DFT results

We ran r2SCAN+SOC on Bi substituting for Zr (site 1 of 3) in Zr3MoAl2N2 (P3m1) (1 in 12) and found that its density of states within about 0.4 eV of the Fermi level is 0.399 states/eV per atom.
When the (101) surface plane of anatase TiO<sub>2</sub> (14.0 Å thick film) is calculated with HSE06 hybrid DFT, the computed smallest direct gap is 4.463 eV. Experimentally, bulk TiO2 (anatase, I41/amd) has a smallest direct gap of 3.5 eV.
We ran HSE06+D3(BJ) on a neutral gallium antisite on the indium site in InGaSe<sub>3</sub> (C2/m, No. 12) (30 atoms per supercell, pure elements as reference) (remark: doubtful: it includes the strain energy of another functional's geometry) and found that its formation energy is 0.23 eV.
When Sn substituting for Pd (next to 2 Pd and 8 Ti) in Ti3Pd5 (P4/mmm) (1 in 20) is calculated with DFT (PBEsol), the substitution energy is 0.12 eV.
We ran r2SCAN+SOC on PdF<sub>3</sub> (P321, No. 150) and found that its density of states within about 0.4 eV of the Fermi level is 0.346 states/eV per atom.
We ran r2SCAN meta-GGA on Zr<sub>4</sub>PtAg (P4/mmm, No. 123) and found that its lattice constant a is 3.333 Å, its lattice constant c is 11.18 Å, its density is 8.931 g/cm³, its mean distance to the nearest neighbour is 2.952 Å and its shortest distance between two atoms is 2.885 Å.
We ran PBEsol+D3 on the (100) surface of matlockite-type BaFI (P4/nmm) (6.9 Å film) and found that its ionization energy is 4.56 eV.
We ran HSE06 hybrid DFT on B substituting for N in Ti3InN (Cmmm) (1 in 6) and found that its density of states within about 0.4 eV of the Fermi level is 0.469 states/eV per atom.
When the (100) surface plane of LaZnSi (I-4m2, No. 119) (8.5 Å thick film) is calculated with DFT-LDA (remark: doubtful: it includes the strain energy of another functional's geometry), the surface energy is 1.44 J/m².
We ran r2SCAN meta-GGA on magnesium at a substitutional site in hexagonal close-packed Ru (1 in every 36 substituted) and found that its substitution energy is 0.75 eV.
When a neutral Si-on-Mn antisite in Sr2MnSi2O7 (P-421m) (48-atom cell) is calculated with EV93 (remark: doubtful: the moment doesn't fit the electron count, so bands are partly filled on this k-mesh), the net spin moment of the cell is 14.07 μB and the largest spin moment on one atom is 4.304 μB.
When Ir<sub>4</sub>RhAl<sub>5</sub> (P4/mmm, No. 123) is calculated with PET-OMat-S (machine-learned potential), the lowest optical phonon at the zone centre (negative if imaginary) is 62.02 cm⁻¹.
When the (10-10) surface plane of Ca<sub>3</sub>PtAl<sub>3</sub>Sn<sub>2</sub> (P-62m, No. 189) (18.8 Å thick film) is calculated with r2SCAN+SOC, the density of states within about 0.2 eV of the Fermi level is 0.429 states/eV per atom.
When the (001) surface plane of pyrite-type SiN<sub>2</sub> (8.9 Å thick film) is calculated with TASK, the ionization energy is 5.87 eV.
We ran DFT (PBEsol) on the (100) surface plane of PbFCl-type HoSF (7.5 Å thick film) and found that its ionization energy is 5.95 eV.
We ran HLE17 on a neutral arsenic antisite on the ruthenium site (next to 2 As and 4 P) in RuAsP (P2/m, No. 10) (24-atom simulation cell) and found that its computed gap between filled and empty levels is 0.000 eV.
When a neutral La vacancy in LaCr2Si2C (P4/mmm) (24-atom cell) is calculated with DFT (PBEsol), the density of states within about 0.4 eV of the Fermi level is 0.693 states/eV per atom, the spin polarisation near the Fermi level is 5.59 %, the net spin moment of the cell is 3.697 μB and the largest spin moment on one atom is 0.466 μB.
When a substitutional tellurium impurity at the selenium site (next to 3 Pt) in HfPtS<sub>2</sub>Se<sub>2</sub> (P3m1, No. 156) (1 in every 8 substituted) is calculated with HSE06+D3(BJ), the substitution energy is 0.25 eV.
We ran PET-OMat-S (machine-learned potential) on Zr2ZnSi (Amm2) and found that its formation energy is -0.61 eV per atom.
We ran TASK on B1 InAs and found that its density of states within about 0.4 eV of the Fermi level is 0.487 states/eV per atom.
When a substitutional zinc impurity at the cadmium site in MgCd<sub>2</sub>HgTe<sub>4</sub> (Amm2, No. 38) (1 in every 8 substituted) is calculated with PET-OMat-S (machine-learned potential), the substitution energy is 0.03 eV.
When LaNiGe (P6<sub>3</sub>/mmc, No. 194) is calculated with DFT (PBEsol), the lowest optical phonon at the zone centre (negative if imaginary) is 75.62 cm⁻¹.
We ran DFT-LDA on a neutral C vacancy (5-fold site) in CsNaC2 (Pbcm) (32-atom cell, from the pure elements) (remark: doubtful: it includes the strain energy of another functional's geometry) and found that its formation energy is 3.55 eV.
When the (110) surface plane of TaCu<sub>2</sub>Al (P4/mmm, No. 123) (10.1 Å thick film) is calculated with DFT (PBEsol), the work function is 4.44 eV.